DFT results

We ran ωB97M-V//ωB97X-D3(BJ) on the dissociative (e,2e) reaction of gas-phase HfOBr₂ leading to neutral HfOBr and the Br⁺ ion (remark: not checked against measurements) and found that its 0 K thermochemical threshold energy is 16.04 eV.
We ran ωB97M-V//ωB97X-D3(BJ) on the gas-phase ion-pair formation e⁻ + SiMe2(OH)2 → SiMe2(OH)⁺ + OH⁻ + e⁻ (remark: not checked against measurements) and found that its 0 K thermochemical threshold energy is 10.10 eV.
When the gas-phase dissociative ionization e⁻ + Ga(NHMe) → Ga + NHMe⁺ (rearranged) + 2 e⁻ is calculated with B2GP-PLYP-D3(BJ)//ωB97X-D3(BJ) (remark: not checked against measurements), the 0 K thermochemical threshold energy is 9.35 eV.
We ran PBE0-D3(BJ)//ωB97X-D3(BJ) on the gas-phase dissociative ionization e⁻ + Ir(N2) → Ir + N2⁺ + 2 e⁻ (remark: not checked against measurements) and found that its 0 K thermochemical threshold energy is 16.77 eV.
When the gas-phase dissociative ionization e⁻ + GeMe3(OH) → GeMe2(OH) + CH3⁺ + 2 e⁻ is calculated with PBE0-D3(BJ)//ωB97X-D3(BJ) (remark: not checked against measurements), the 0 K thermochemical threshold energy is 13.30 eV.
When dissociative electron attachment to gas-phase SnH₂Cl yielding SnHCl⁻ + H is calculated with CCSD(T)//ωB97X-D3(BJ) (remark: not checked against measurements), the 0 K thermochemical threshold energy is 0.14 eV.
When the MoFCl₃ + F⁻ channel of DEA to gaseous MoF₂Cl₃ is calculated with B2GP-PLYP-D3(BJ)//ωB97X-D3(BJ) (remark: not checked against measurements), the 0 K thermochemical threshold energy is 0.20 eV.
When the gas-phase DI channel e⁻ + GeHFCl → 2e⁻ + GeFCl⁺ + H is calculated with PBE0-D3(BJ)//ωB97X-D3(BJ) (remark: not checked against measurements), the 0 K thermochemical threshold energy is 11.79 eV.
When the gas-phase DI channel e⁻ + GaCl₃(OH₂) → 2e⁻ + GaCl₂(OH₂)⁺ + Cl is calculated with PBE0-D3(BJ)//ωB97X-D3(BJ) (remark: not checked against measurements), the 0 K thermochemical threshold energy is 11.27 eV.
We ran PBE0-D3(BJ)//ωB97X-D3(BJ) on the dissociative (e,2e) reaction of gas-phase CdCl₂ leading to neutral CdCl and the Cl⁺ ion (remark: not checked against measurements) and found that its 0 K thermochemical threshold energy is 16.81 eV.
We ran B2GP-PLYP-D3(BJ)//ωB97X-D3(BJ) on the gas-phase dissociative electron attachment e⁻ + Ga(NHMe) → Ga⁻ + NHMe (remark: not checked against measurements; an atom's spin-orbit lowering may be too small) and found that its 0 K thermochemical threshold energy is 3.22 eV.
We ran ωB97M-V//ωB97X-D3(BJ) on the gas-phase ion-pair formation e⁻ + SiCl(OEt) → Si(OEt)⁺ + Cl⁻ + e⁻ (remark: not checked against measurements) and found that its 0 K thermochemical threshold energy is 7.08 eV.
When the TeO(OH)⁻ + OH channel of dissociative attachment to TeO(OH)₂ in the gas phase is calculated with ωB97M-V//ωB97X-D3(BJ) (remark: not checked against measurements), the 0 K thermochemical threshold energy is 1.47 eV.
We ran ωB97M-V//ωB97X-D3(BJ) on the gas-phase ion-pair process e⁻ + TaCl₂(NH₂) → TaCl₂⁺ + NH₂⁻ + e⁻ (remark: not checked against measurements; a ground state's spin is unsure; spin-contaminated) and found that its 0 K thermochemical threshold energy is 11.61 eV.
We ran ωB97M-V//ωB97X-D3(BJ) on the gas-phase dissociative ionization e⁻ + TaCpCl4 → TaCpCl3⁺ + Cl + 2 e⁻ (remark: not checked against measurements) and found that its 0 K thermochemical threshold energy is 9.69 eV.
When the gas-phase dissociative electron attachment e⁻ + SiH3Et → SiH3 + C2H5⁻ is calculated with CCSD(T)//ωB97X-D3(BJ) (remark: not checked against measurements), the 0 K thermochemical threshold energy is 3.79 eV.
When dissociative electron attachment to gas-phase RuOF₄ yielding RuOF₃⁻ + F is calculated with r²SCAN-D4//ωB97X-D3(BJ) (remark: not checked against measurements; a ground state's spin is unsure), the 0 K thermochemical threshold energy is 0.30 eV.
When the gas-phase electron-impact dissociative ionization Al(NH₂)₂ + e⁻ → NH₂⁺ + Al(NH₂) + 2e⁻ is calculated with B2GP-PLYP-D3(BJ)//ωB97X-D3(BJ) (remark: not checked against measurements), the 0 K thermochemical threshold energy is 13.74 eV.
We ran CCSD(T)//ωB97X-D3(BJ) on dissociative electron attachment to gas-phase GeHCl₂ yielding GeCl₂⁻ + H (remark: not checked against measurements) and found that its 0 K thermochemical threshold energy is -0.14 eV.
When the gas-phase dissociative ionization e⁻ + TiF3(NMe2) → TiF2(NMe2) + F⁺ + 2 e⁻ is calculated with ωB97M-V//ωB97X-D3(BJ) (remark: not checked against measurements), the 0 K thermochemical threshold energy is 23.15 eV.
When the gas-phase dissociative ionization e⁻ + GaMe(NHMe) → Ga(NHMe)⁺ + CH3 + 2 e⁻ is calculated with B2GP-PLYP-D3(BJ)//ωB97X-D3(BJ) (remark: not checked against measurements), the 0 K thermochemical threshold energy is 8.96 eV.
When the gas-phase dissociative electron attachment e⁻ + Si(NEt2)2 → Si(NEt2) + NEt2⁻ is calculated with r²SCAN-D4//ωB97X-D3(BJ) (remark: not checked against measurements), the 0 K thermochemical threshold energy is 2.58 eV.
We ran CCSD(T)//ωB97X-D3(BJ) on F⁻ formation from gaseous CF₃CH₂I by electron-induced ion-pair dissociation, leaving CH₂ICF₂⁺ (parent molecule: 1,1,1-trifluoro-2-iodoethane) (remark: not checked against measurements) and found that its 0 K thermochemical threshold energy is 9.63 eV.
When the Ni(NH₂) + Br⁻ channel of DEA to gaseous NiBr(NH₂) is calculated with ωB97M-V//ωB97X-D3(BJ) (remark: not checked against measurements), the 0 K thermochemical threshold energy is 0.32 eV.